## ordered In0.5Ga0.5Te0.5S2.5 in P1, no. 1
DFT-r2SCAN results
remark: doubtful
harmonic average of the effective mass of holes over crystal directions: 2.459 m_e

## BeZn2S3 in Imm2, no. 44
DFT-r2SCAN results
harmonic average of the effective mass of holes over crystal directions: 0.481 m_e

## Sb2SeTe2 in C2/m, sheet, 2 layers
rev-vdW-DF2 results
remark: doubtful: the gap is so narrow that the bands may be inverted
harmonic average of the effective mass of holes over crystal directions: 0.219 m_e

## Cs2Mg2Zn6AsP5 in Fmm2
DFT (LDA) results
harmonic average of the effective mass of holes over crystal directions: 0.357 m_e

## CsNaPtAs2 in Cmcm, no. 63
AM05 results
harmonic average of the effective mass of holes over crystal directions: 0.686 m_e

## Li6TaBiO8 in Fmm2, no. 42
SCAN results
remark: doubtful
harmonic average of the effective mass of holes over crystal directions: 2.679 m_e

## KPbBr3 in Cmcm
DFT-r2SCAN results
harmonic average of the effective mass of holes over crystal directions: 0.781 m_e
shear modulus (VRH average): 7.12 GPa
VRH-averaged elastic modulus E: 19.06 GPa
Poisson's ratio ν_H in the Hill approximation: 0.339
polycrystalline longitudinal sound velocity: 2.518 km s⁻¹
speed of sound (shear waves, polycrystal): 1.242 km s⁻¹

## lutetium niobate (LuNbO4) in I41/amd, no. 141
DFT-r2SCAN results
harmonic average of the effective mass of holes over crystal directions: 1.485 m_e
median energy of optical transitions: 8.750 eV

## ordered Mg0.75Zn0.25WN2 in C2/m, no. 12
DFT-r2SCAN results
harmonic average of the effective mass of holes over crystal directions: 0.430 m_e
E_mix (ref. MgWN2 and ZnWN2, both P63/mmc): -1.472 meV per atom

## tristrontium aluminate (Sr3Al2O6) in I4/mmm, no. 139
PBEsol+D3(BJ) results
harmonic average of the effective mass of holes over crystal directions: 1.055 m_e

## SrInBF6 in P1, no. 1, 2D slab, 2 layers
rVV10 results
remark: doubtful
harmonic average of the effective mass of holes over crystal directions: 1.943 m_e

## ZnHgSeTe in C2
DFT-r2SCAN results
harmonic average of the effective mass of holes over crystal directions: 0.108 m_e
E_mix (ref. Hg2SeTe and Zn2SeTe, both I-42m): 8.112 meV per atom

## SiSe in Cmc21, sheet, 3 layers
rVV10 results
harmonic average of the effective mass of holes over crystal directions: 1.383 m_e

## CaMnCl6 in C2, no. 5, 2D slab, 2 layers
rVV10 results
remark: doubtful
harmonic average of the effective mass of holes over crystal directions: 7.059 m_e

## ordered NaLuSe1.25S0.75 in Cm, no. 8
DFT-PBEsol results
harmonic average of the effective mass of holes over crystal directions: 0.397 m_e
E_mix (ref. NaLuSe2 and NaLuS2, both R-3m): 8.695 meV per atom

## ordered Cd0.5Zn0.5Si0.5Ge0.5As2 in I-4, no. 82
DFT-HSE06 results
harmonic average of the effective mass of holes over crystal directions: 0.163 m_e
E_mix (ref. CdZnSi2As4 and CdZnGe2As4, both I-4): 2.090 meV per atom

## Y4Cd2MgZnAs4O4 in I-42m
MS-PBEl results
harmonic average of the effective mass of holes over crystal directions: 0.389 m_e

## Sr8N4O in F-43m, no. 216
DFT-PBEsol results
harmonic average of the effective mass of holes over crystal directions: 0.546 m_e
shear modulus (VRH average): 18.12 GPa
VRH-averaged elastic modulus E: 47.96 GPa
elastic constant C11: 57.88 GPa
elastic constant C12: 39.09 GPa

## MoSSe in Pnnm, no. 58, 2D slab, 3 layers
rVV10 results
harmonic average of the effective mass of holes over crystal directions: 0.927 m_e

## AgInSeSO8 in Cm, no. 8
GAM results
remark: doubtful
harmonic average of the effective mass of holes over crystal directions: 4.158 m_e

## Cu2SiS3 in Cmc21, no. 36
DFT-r2SCAN results
harmonic average of the effective mass of holes over crystal directions: 0.764 m_e

## Rb2NaLaF6 in I4/m, no. 87
DFT-r2SCAN results
remark: doubtful
harmonic average of the effective mass of holes over crystal directions: 7.327 m_e

## InAl2GaBP5 in Cm, no. 8
DFT-r2SCAN results
harmonic average of the effective mass of holes over crystal directions: 0.331 m_e

## Rb3NbSeSTe2 in Cm, no. 8
DFT-r2SCAN results
harmonic average of the effective mass of holes over crystal directions: 1.017 m_e
shear modulus (VRH average): 5.39 GPa
VRH-averaged elastic modulus E: 14.27 GPa
E_mix (ref. Rb3NbSe2Te2 and Rb3NbS2Te2, both Fmm2): -0.964 meV per atom
Poisson's ratio ν_H in the Hill approximation: 0.323
polycrystalline longitudinal sound velocity: 2.352 km s⁻¹